compound & theory & result \\
\hline
rutile cobalt fluoride & B3LYP & elastic constant C33 197 GPa; elastic constant C44 38.7 GPa; elastic constant C66 83.1 GPa \\
A15 vanadium-gallium & LAK & spin moment of V 1.44 μB \\